| formula | space group | method | result |
|---|---|---|---|
| tetragonal Ba<sub>2</sub>AgIn<sub>4</sub>Ga<sub>3</sub> | P-4m2, No. 115 | r2SCAN | nearest neighbours (In–Ga) 2.74 Å; nearest neighbours (Ag–In) 2.80 Å; nearest neighbours (Ba–Ga) 3.63 Å |
| orthorhombic Ta<sub>2</sub>P | Pnnm, No. 58 | r2SCAN | nearest neighbours (Ta–P) 2.48 Å |
| hexagonal Ba<sub>5</sub>Pu<sub>3</sub>O<sub>12</sub> | P-62m, No. 189 | r2SCAN | nearest neighbours (Pu–O) 2.06 Å; nearest neighbours (Ba–O) 2.66 Å |
| hexagonal Zn | P6<sub>3</sub>/mmc, No. 194 | r2SCAN | nearest neighbours (Zn–Zn) 2.59 Å |